DFT results

Compound & Symmetry & Method & Absorption cross section per unit volume of a small sphere in water from 400 to 700 nm [μm²/μm³] & Absorption cross section per unit volume of a small sphere in water from 700 to 1350 nm [μm²/μm³] \\
\hline
Ba3CrN3 & P63/m & r²SCAN & 11 & 4.9 \\